When Ni on Si's site in 3C-SiC (F-43m) (3C polytype, charge +1, spin 1/2, about C3v symmetry, nucleus: Ni with 4 C at 1.92 to 1.93 Å, part of the defect and with the most spin) is calculated with DD-PBE0 on HSE06 geometries, the net spin on the atom (in its Voronoi cell) is 0.515 electrons.